{"formula": "gaseous GeMe3(iPr)", "case": "name: isopropyltrimethylgermane", "xc": "binary-encounter-Bethe (BEB) theory on Hartree-Fock orbitals with an ωB97M-V threshold", "remark": "not checked against measurements", "maximum of the total ionization cross section σ_ion(E) for electron collisions [Å²]": 20.4, "electron energy at the peak of the ionisation cross section [eV]": 72}
{"formula": "L12 Pt3Ag", "sg": "Pm-3m", "case": "r2SCAN structure", "xc": "r²SCAN with spin–orbit coupling", "product of bulk resistivity and electron mean free path, ρ₀λ, for constant mean free path [×10⁻¹⁶ Ω m²]": 7.56}
{"formula": "cluster of 2 Ir atoms on α-cristobalite SiO₂(101) terminated by 2.4 OSi(CH3)3 and 2.4 OH groups per square nanometer", "case": "prior to any reaction with the substrate", "xc": "r²SCAN+rVV10", "remark": "this method missed its lab check; may include a change of the surface itself; an atom lies within the surface; rests on an intact structure that is metastable against reacting with the surface", "energy of the heaped or upright form less the flat-lying form [eV]": 0.08}
{"formula": "Y-doped tetragonal (P42/nmc) HfO₂ with Y on 12.5% of cation sites and compensating vacancies on 3.12% of O sites", "case": "εxx = εyy = 0% referred to the polar phase's (001) plane, this phase's own lowest-energy orientation, one SQS realization, Hf₂₈Y₄O₆₂", "xc": "r²SCAN+rVV10", "remark": "the tetragonal cell is distorted, and is tetragonal only on average", "density [g/cc]": 9.741, "effective polar phonon wavenumber [cm⁻¹]": 237}
{"formula": "gas-phase dissociation CF3C≡CF⁺ → CF3⁺ + C2F", "case": "parent molecule: tetrafluoropropyne", "xc": "ωB97M-V//ωB97X-D3(BJ)", "remark": "not checked against measurements", "dissociation energy (T = 0 K) [eV]": 2.79}
{"formula": "LaMo6S8", "sg": "R-3", "xc": "DFT (r2SCAN)", "a (hexagonal axes) [Å]": 9.203, "cell dimension c referred to hexagonal axes [Å]": 11.555}
{"formula": "isolated neutral Be–Ba diatomic system", "case": "lowest state found, classical two-body scattering using the repulsive portion of V(R), COM collision energy", "xc": "scalar-relativistic LDA", "remark": "not checked against measurements", "transport cross section at 100 eV [Å²]": 2.84, "transport cross section at 300 eV [Å²]": 1.47, "transport cross section at 1000 eV [Å²]": 0.641, "transport cross section at 3000 eV [Å²]": 0.261}
{"formula": "reaction MoCp2* → Mo(cyclo[CCHCHCHCH])(Cp)* + H* on Mo(111)", "xc": "RPBE//rev-vdW-DF2", "activation energy from the adsorbed reactant [eV]": 0.71}
{"formula": "OH-covered β-Ga₂O₃(010) (terminal hydroxyl density 5.8 nm⁻², bridging hydroxyl density 5.8 nm⁻²)", "case": "C atom (in C9H24HfN3; bonded to 2 H, N and C; one of 3 alike) of the adsorbed product of the step O-H* + Hf(NEtMe)4 → O-Hf(NEtMe)3* + HNEtMe, θ = 0.73 nm⁻²", "xc": "PBEsol ΔSCF on r²SCAN+rVV10 geometries", "remark": "its lab check passed, but had no case like this; the product may have lower forms", "C 1s core-level binding energy (CLBE, from the surface's pre-adsorption vacuum level, aligned to one measured peak) [eV]": 289.82}
{"formula": "Ni(cyclo[CCHCHCHCH])(CH2CHCH2) adsorbed on Al/Ni-terminated NiAl(110)", "xc": "rev-vdW-DF2", "shortest bond from adsorbate Ni to surface Ni [Å]": 2.41, "shortest Ni-Al distance (adsorbate Ni, surface Al) [Å]": 2.71, "shortest C-Ni distance (adsorbate C, surface Ni) [Å]": 2.03, "shortest C-Al distance (adsorbate C, surface Al) [Å]": 2.24, "longest intra-adsorbate Ni-C bond length [Å]": 2.10, "longest C–C bond in the adsorbed species [Å]": 1.48}
{"formula": "amorphous GaZnO_x (Ga/Zn = 5/1)", "case": "O atom (neighbours Ga at 1.85 Å (which has 5 O), Ga at 1.89 Å (5 O), Ga at 1.89 Å (5 O); 3.82 Å from the defect) at an O vacancy holding one H (charge -1; as H on metal; the missing O was bonded to 2 Ga and 1 Zn; nearest metals Ga at 1.2 Å, Ga at 1.8 Å, Zn at 2.5 Å, Ga at 3.3 Å and Ga at 3.3 Å)", "xc": "HSE06 on r²SCAN geometries", "remark": "such values missed their lab check; a learned potential made the glass; metals trap two of the electrons, and in HSE06 such forms are almost never as stable as charge +1; the sign means little, as η is near 1", "¹⁷O quadrupolar coupling constant C_Q [MHz]": 3.97, "η (EFG)": 0.91}
{"formula": "InGaZnO₄ quenched into the amorphous state at 270 K ps⁻¹", "case": "O atom (bonded to 1 In, 1 Ga and 1 Zn; 2.41 Å from the defect) at an O vacancy (charge +2; the missing O was bonded to 1 In, 1 Ga and 1 Zn; nearest metals In at 2.6 Å, Zn at 2.7 Å, Zn at 2.8 Å, Ga at 2.9 Å and In at 3.1 Å)", "xc": "HSE06 on r²SCAN geometries", "remark": "such values missed their lab check; a learned potential made the glass; includes a lasting rearrangement of the glass", "¹⁷O quadrupolar coupling constant C_Q [MHz]": 5.39}
{"formula": "dicobalt hexacarbonyl tert-butylacetylene adsorbed on Si(110), with one H on each top Si atom", "case": "molecularly adsorbed at 0.60 per nm²", "xc": "r²SCAN+rVV10", "remark": "not checked against measurements", "adsorbate binding energy Eb (more negative = stronger binding) [eV]": -0.67}
{"formula": "amorphous InGaO_x (In/Ga = 3/1)", "case": "In atom (bonded to 5 O; to 6 O without the defect; 2.52 Å from the defect) at an O vacancy holding one H (charge -1; as H on metal; the missing O was bonded to 3 In and 1 Ga; nearest metals In at 2.1 Å, Ga at 2.2 Å, In at 2.5 Å, In at 2.7 Å and In at 3.7 Å)", "xc": "DFT (r2SCAN)", "remark": "such values missed their lab check, which had only other elements; a learned potential made the glass; it may ionize in a larger cell; metals trap two of the electrons, and in HSE06 such forms are almost never as stable as charge +1", "¹¹⁵In nuclear quadrupole coupling constant (C_Q) [MHz]": -283, "η (EFG)": 0.79}
{"formula": "TiN(111) with a monolayer of O occupying the next N sites and an H:O ratio of 1:3 in that layer, versus amorphous HfO₂ with 6.7 OH per nm²", "case": "initial uptake of MoO2Cl2 after the inhibitor acetylacetone (enol) (100 Pa; a layer with a one-molecule gap in each cell wherever it stays), precursor partial pressure 10 Pa", "xc": "transition-state theory on optB88-vdW//r²SCAN+rVV10 (no better than guessing on published processes)", "remark": "r2SCAN+rVV10 missed its lab check on sticking probabilities; first steps on ideal surfaces, not a film's selectivity; one patch of a glass that a learned potential made; the limits are for a further step that takes 1 s or no time; this approach missed its lab check on selectivity; uptake on HfO2 is rough; uptake on oxidised TiN is rough", "lower-bound log₁₀ uptake-rate ratio, oxidised TiN/HfO₂, at 250 °C": -1.2, "log10 of the oxidized-TiN/HfO₂ uptake rate ratio, upper limit, at 250 °C": 0.0}
{"formula": "reaction HMe-amd* → Me-amd* + H* on Al/Rh-terminated RhAl(110)", "case": "HMe-amd: N,N'-dimethylacetamidine, Me-amd: N,N'-dimethylacetamidinate", "xc": "RPBE//rev-vdW-DF2", "remark": "not checked against measurements", "reaction energy for separately adsorbed reactants and products [eV]": -0.79}
{"formula": "one Cd atom on free-standing monolayer h-BN with a six-atom hole (one ring) whose 6 rim atoms each carry one H", "case": "at the transition state for passing through", "xc": "r²SCAN+rVV10", "out-of-plane distance from the centre plane of the sheet [Å]": 0.28, "net atomic charge of Cd from Bader analysis [e]": 0.15, "μ_Cd (Hirshfeld) [Bohr magnetons]": 0.00, "total spin magnetic moment [Bohr magnetons]": 0, "closest Cd–H distance [Å]": 2.21, "E_def of the sheet [eV]": 0.99}
{"formula": "one F atom replacing one O atom in amorphous In-Ga-Zn oxide (In:Ga:Zn atomic ratio 1:1:4)", "case": "on O site, pre-defect bond distances to Ga/Zn/In = 1.84/1.92/2.17 Å", "xc": "hybrid DFT (HSE06)", "remark": "a learned potential made the glass; not checked against measurements; one site in one model", "transition level (+/-) below Ec [eV]": -0.62}
{"formula": "Ni2ScAl", "sg": "Fm-3m", "case": "averaged over orientations, single crystal with fully diffuse surfaces", "xc": "RPBE + a Boltzmann size-effect model", "remark": "not checked against measurements; its bulk resistivity comes from a calculation that missed its lab check", "square-wire resistivity at 295 K and 5 nm linewidth [micro-ohm cm]": 34.2, "square-wire resistivity at 295 K and 10 nm linewidth [micro-ohm cm]": 23.6, "square-wire resistivity at 295 K and 20 nm linewidth [micro-ohm cm]": 18.6, "square-wire resistivity at 295 K and 50 nm linewidth [micro-ohm cm]": 15.8}
{"formula": "hydrogen adatom on amorphous HfO₂ with a surface OH density of 6.7 per nm²", "case": "θ = 0.84 nm⁻²", "xc": "r²SCAN+rVV10", "remark": "one small patch, and a learned potential made the glass", "E_def(surface) [eV]": 1.92, "adsorbate-slab interaction energy, excluding deformation energies [eV]": -2.64, "nonlocal dispersion contribution to the adsorption energy [eV]": -0.06, "ΔZPVE upon adsorption [eV]": 0.31, "highest normal-mode wavenumber of the adsorbate in the harmonic approximation [cm⁻¹]": 3718}
{"formula": "the transition state of the gas-phase ligand exchange Si(CH3)3(N(CH3)2) + SiH2Cl2 → SiCl(CH3)3 + SiH2ClN(CH3)2", "case": "singlet path", "xc": "ωB97X-D3(BJ)", "absolute value of the imaginary frequency [cm⁻¹]": 127, "q_Hirshfeld (first reactant fragment) [e]": 0.18}
{"formula": "H-covered Ge(001)-2×1, with its top layer of Si", "case": "band of the bend of H bonded to two Si (the lower in wavenumber of 2 such; one mode per cell) at the reacting site after the step H* + H* → H2(g) (with both atoms from the first of two neighbouring top atoms that aren't dimerised (SiH-H and SiH-H); each site atom also has an outer H), simulation cell of 2.6 nm²", "xc": "r²SCAN+rVV10", "remark": "not checked against measurements; this method's intensities are noisy on Si and Ge, and weak ones by twofold or more; the product may have lower forms", "infrared band strength per cell for out-of-plane polarisation [km/mol]": 0.0}
{"formula": "the gas-phase dissociation Zr(OtBu)4 → Zr(OtBu)3 + OtBu", "xc": "r²SCAN-D4//ωB97X-D3(BJ)", "remark": "not checked against measurements", "bond strength (BDE, 0 K) [eV]": 4.79}
{"formula": "wurtzite zinc oxide", "case": "B-for-Zn substitution, charge +1, no free-carrier scattering, 1e20 defects/cm³", "xc": "HSE06 (partly with r²SCAN force constants) + T-matrix and Boltzmann transport", "remark": "the same calculation in r2SCAN missed its lab check on dopants that give free carriers; the longest shear waves are probably too slow", "average phonon-defect scattering rate at 0.5 THz due to the mass difference only [ns⁻¹]": 0.0074, "average phonon-defect scattering rate at 1 THz due to the mass difference only [ns⁻¹]": 0.10}
{"formula": "bare W(110)", "case": "reaction Mo(CO)6 → Mo(CO)6* (between the inhibitors) at a full inhibitor layer of 2,2,6,6-tetramethyl-3,5-heptanedione (enol) (bound by Hthd → C11H19O2* + ½ H2; 1.3 per nm²), 1.48 nm² cell", "xc": "r²SCAN+rVV10", "remark": "not checked against measurements", "reaction energy to the adsorbed products, relative to the separated reactants [eV]": -3.92}
{"formula": "Si₃N₄/Al₀.₂₅Ga₀.₇₅N (polar faces)", "case": "interstitial H (charge -1; 4.9 Å into the amorphous Si3N4 from the interface at the metal face (0001) of Al0.25Ga0.75N; nearest its centre are H at 0.0 Å, Si at 1.5 Å and N at 2.4 Å) in a stack", "xc": "PBEsol on HSE06 geometries", "remark": "atoms' shifts narrowly missed their lab check; one small model of the interface", "change in initial-state Si 2p binding energy caused by the defect at one atom 2.7 Å from its centre [eV]": -0.37, "change in N 1s binding energy on introducing the defect (initial-state model, 2-atom average at 2.8 Å from the defect centre) [eV]": -0.34, "change in initial-state Si 2p binding energy caused by the defect at one atom 3.0 Å from its centre [eV]": -0.50, "change in initial-state N 1s binding energy caused by the defect at one atom 3.1 Å from its centre [eV]": -0.32, "defect-induced ΔEB(Si 2p) (initial state, averaged over 2 atoms 3.2 Å from the defect center, lower of 2 distinct values there) [eV]": -0.62, "initial-state ΔBE(Si 2p) due to the defect (single atom, higher ΔBE of 2 site types 3.2 Å from defect center) [eV]": -0.31}
{"formula": "decomposition of surface-bound cyclo[C(C(C)(CH₃))CCHC(CH₃)(O)CHCH] to adsorbed cyclo[C(C(C)(CH₂))CCHC(CH₃)(O)CHCH] and adsorbed H over Ru(10-11)", "xc": "rev-vdW-DF2", "remark": "not checked against measurements", "reaction energy for separately adsorbed reactants and products [eV]": -0.23}
{"formula": "O at an interstitial site in amorphous In-Ga-Zn oxide (In:Ga:Zn = 5:1:6 at. ratio)", "case": "at a site where it rests at charge 0 as a peroxide ion, with O bonded to Zn at 2.15 Å, In at 2.26 Å, Zn at 2.45 Å, and O bonded to Zn at 2.01 Å, In at 2.23 Å, Ga at 2.32 Å", "xc": "HSE06 (relaxed in HSE06)", "remark": "a learned potential made the glass; not checked against measurements, and a related check on crystals missed; one site in one model; includes a lasting rearrangement of the glass", "acceptor level (0/-) below Ec [eV]": -0.13, "double acceptor level (-/2-) below Ec [eV]": 1.03, "acceptor level (0/-) above Ev [eV]": 2.30, "double acceptor level (-/2-) above Ev [eV]": 1.14}
{"formula": "wurtzite Al₀.₇₅Sc₀.₂₅N doped with Si (6.25% of cation sites), charge-compensated by cation vacancies (2.08% of cation sites)", "case": "(0001) film, -1% biaxial strain, one Al₃₂Sc₁₂Si₃N₄₈ SQS, single-domain", "xc": "DFT (r2SCAN)", "remark": "not checked against measurements", "elastic tensor component C11 [GPa]": 334, "elastic tensor component C12 [GPa]": 152, "elastic tensor component C13 [GPa]": 118, "elastic tensor component C33 [GPa]": 267, "elastic tensor component C44 [GPa]": 95}
{"formula": "5-layer stack of WSe2 in AbA CaC AbA BaB AcA stacking", "case": "stacking notation starts at the bottom, capitals mark anions", "xc": "optB86b-vdW", "remark": "not checked against measurements", "in-plane lattice parameter a constrained to the monolayer value [Å]": 3.297, "interlayer E_bind (per interface) [meV/Å²]": 24.97, "potential step ΔV (upper minus lower vacuum) [mV]": -50.8, "P_2D (out of plane, positive upward) [pC/m]": -0.450}
{"formula": "amorphous GaZnO_x (Ga/Zn = 1/1)", "case": "Zn atom (neighbours O at 1.97, 2.01 and 2.11 Å; H at 1.66 Å; nearest metal Zn at 2.64 Å; 1.66 Å from the defect) at interstitial H (charge -1; as H on metal; nearest metals Zn at 1.7 Å, Zn at 1.9 Å, Zn at 2.3 Å, Zn at 2.8 Å and Zn at 3.0 Å)", "xc": "HSE06 ΔSCF on r²SCAN geometries", "remark": "not checked against measurements; a learned potential made the glass; usually not the lowest form at this charge; includes a lasting rearrangement of the glass; without the cell's charged background, about 0.2 eV higher per unit of positive charge", "EB(Zn 2p) − ⟨EB(Zn 2p, defect-free film)⟩ [eV]": 0.38}
{"formula": "gas-phase DEA pathway from ZnCl₂(C₂H₄) to Cl plus a ZnCl(C₂H₄)⁻ ion consisting of weakly bound subunits", "xc": "r²SCAN-D4//ωB97X-D3(BJ)", "remark": "not checked against measurements", "thermochemical threshold at 0 K [eV]": 2.53}